Computed values

compound	space group	system	theory	remark	result
Al2CrTe4	P-3m1	-	r2SCAN+rVV10	-	density 4.88 g cm⁻³; decomposition energy (negative if stable) 40 meV per atom; cohesive energy E_c 3.49 eV/atom; density of states at the Fermi level 0.30 per eV per atom
H2Si2C2O	P-3m1	-	DFT-HSE06	-	computed min. direct gap 5.57 eV
YScC	R3	-	DFT-r2SCAN	the magnetic order is undecided	net spin moment 0.16 μ_B/atom
La5Ag2Sb	I4/mcm, No. 140	compare: mixture	DFT (LDA)	-	computed LDA band gap 0.00 eV
SrNi4B	Imma, No. 74	-	DFT-r2SCAN	-	mean atomic volume 12.9 Å³ per atom
Zr2ZnGa5 (101)	I4/mmm, No. 139	-	DFT-r2SCAN	-	surface energy 1.39 J m⁻²
GeMo2Te4Cl2	P-3m1, No. 164	-	rev-vdW-DF2	-	density 6.08 g cm⁻³; decomposition energy (negative if stable) 44 meV per atom
RbPrSe4	P4/nbm, No. 125	-	r2SCAN+rVV10	-	mean atomic volume 29.3 Å³ per atom
SrLa3Sb2	P4/nmm, No. 129	-	r2SCAN+rVV10	the magnetic order is undecided	maximum on-site magnetic moment 0.28 μB; magnetization 0.09 T; magnitude of the spin polarization at the Fermi level 21 %; energy of the lowest non-ferromagnetic order relative to the ferromagnetic state 0.0 meV per magnetic atom
Fe3CoAl4 (101)	P4/mmm, No. 123	-	DFT-r2SCAN	-	vacuum work function 4.25 eV
Sr3Ca4O5(O2)2	I4/mmm	-	the study of doping limits (r2SCAN, against HSE06's band edges)	-	E_F − E_V at the p-type doping limit -0.06 eV
K2InCr2HfSe8	C2, No. 5	-	DFT-r2SCAN	-	incompressibility 31 GPa